Crystal	Space group	Functional	Spectral width of the indefinite-permittivity range [eV]	Average interband dielectric loss factor ε″ over the 800–2500 nm band
EuIn4	No. 12	r2SCAN	0.00	49
Y5Rh2Ag	No. 140	r2SCAN	0.00	42